compound & symmetry & system & method & result \\
\hline
Ag2BeGeSe4 & I-4 & - & HSE06, with r2SCAN's spin-orbit correction & calculated photodiode E$_{g}$ 1.65 eV \\
AlZr$_{2}$Ge & P2$_{1}$/m, monoclinic & - & r2SCAN & total magnetic moment per atom 0.00 μ_B/atom \\
Gd$_{3}$EuS$_{4}$ & Pmmm, orthorhombic & - & Boltzmann equation in r2SCAN & relative coherence contribution to the lattice thermal conductivity at room temperature (BTE, r2SCAN) 0.15 %; mean phonon Γ/ω at room temperature (r2SCAN BTE) 0.47 % \\
BeHg$_{3}$Te$_{4}$ & P$\bar{4}$3m, cubic & (110) facet & r2SCAN & surface energy γ 0.18 J m⁻² \\